According to r²SCAN, the point defect Cl_O in tetragonal Rb3IrO4 [I4/mmm] (doped with 25% chlorine) has a lattice constant a of 7.229 Å, a mean distance from the doped site to its nearest neighbour of 3.089 Å and a change in volume per atom of 34.64 %.